When Sr<sub>3</sub>NCl<sub>3</sub> in #221 is calculated with RPBE+D3, the electron effective mass m* is 0.50 mₑ.